crystal & space group & method & result & observed \\
\hline
Ge2WO5 & P1 & r2SCAN & mass per unit volume 5.70 g cm⁻³; energy relative to the most stable decomposition products 74 meV atom⁻¹; atomization energy per atom 5.52 eV per atom & - \\
Ir2FeGa & Fm-3m & r2SCAN & mass per unit volume 15.47 g cm⁻³; energy relative to the most stable decomposition products -23 meV atom⁻¹; atomization energy per atom 5.79 eV per atom; total density of states (TDOS) at E$_F$ 0.52 per eV per atom & - \\
monoclinic Be$_7$Mg$_5$As$_8$ & P2$_1$/m, monoclinic & r2SCAN+rVV10 & mass per unit volume 3.95 g cm⁻³; energy relative to the most stable decomposition products 18 meV atom⁻¹; atomization energy per atom 3.51 eV per atom & - \\
T2-Al$_2$MgC$_2$ & - & r2SCAN+rVV10 & mass per unit volume 2.99 g cm⁻³; energy relative to the most stable decomposition products -40 meV atom⁻¹; atomization energy per atom 5.14 eV per atom & - \\
ZrO2 & Pa-3 & r2SCAN & mass per unit volume 5.83 g cm⁻³; energy relative to the most stable decomposition products 156 meV atom⁻¹; atomization energy per atom 7.38 eV per atom & ZrO2 (P21/c): cohesive energy = 7.59 eV per atom (atomization enthalpy at 298 K, from measured heats, thermochemical cycle); ZrO2 (monoclinic, P21/c): density = 5.83 g/cm³ (theoretical density) \\
triclinic VLaS$_4$ & P-1, triclinic & r2SCAN+rVV10 & mass per unit volume 4.35 g cm⁻³; energy relative to the most stable decomposition products 78 meV atom⁻¹; atomization energy per atom 5.12 eV per atom; total density of states (TDOS) at E$_F$ 0.14 per eV per atom & - \\
tetragonal CoNbC & P4/nmm, tetragonal & r2SCAN & mass per unit volume 7.87 g cm⁻³; energy relative to the most stable decomposition products 77 meV atom⁻¹; atomization energy per atom 6.61 eV per atom; total density of states (TDOS) at E$_F$ 0.53 per eV per atom & - \\
monoclinic SnCu$_3$O$_4$ & C2/m, monoclinic & r2SCAN+rVV10 & mass per unit volume 6.25 g cm⁻³; atomization energy per atom 4.48 eV per atom & - \\
tetragonal Ir$_2$W$_5$Ti$_3$ & P4/mmm, tetragonal & r2SCAN & mass per unit volume 15.53 g cm⁻³; energy relative to the most stable decomposition products 22 meV atom⁻¹; atomization energy per atom 7.24 eV per atom; total density of states (TDOS) at E$_F$ 0.54 per eV per atom & - \\
ScWGe2 & #62 & r2SCAN & mass per unit volume 8.97 g cm⁻³; energy relative to the most stable decomposition products 47 meV atom⁻¹; atomization energy per atom 5.34 eV per atom; total density of states (TDOS) at E$_F$ 0.34 per eV per atom & - \\
trigonal Mg$_2$SbSe$_3$F & P-3m1, trigonal & r2SCAN+rVV10 & mass per unit volume 4.47 g cm⁻³; atomization energy per atom 3.51 eV per atom & - \\
Ni4FeO5 & I4/m & r2SCAN+U & mass per unit volume 6.58 g cm⁻³; energy relative to the most stable decomposition products 33 meV atom⁻¹ & - \\
Na2OsF7 & P-1 & r2SCAN & mass per unit volume 4.05 g cm⁻³; energy relative to the most stable decomposition products 24 meV atom⁻¹; atomization energy per atom 4.09 eV per atom & - \\
orthorhombic ZrYLiON$_2$ & Imm2, orthorhombic & r2SCAN+rVV10 & mass per unit volume 5.09 g cm⁻³; energy relative to the most stable decomposition products 90 meV atom⁻¹; atomization energy per atom 6.26 eV per atom & - \\
InGa2AlO6 & C2/c & r2SCAN & mass per unit volume 5.70 g cm⁻³; energy relative to the most stable decomposition products 19 meV atom⁻¹; atomization energy per atom 5.19 eV per atom & - \\
rhombohedral MnNi$_2$GeO$_6$ & R3, rhombohedral & r2SCAN+U & mass per unit volume 5.92 g cm⁻³; energy relative to the most stable decomposition products 16 meV atom⁻¹ & - \\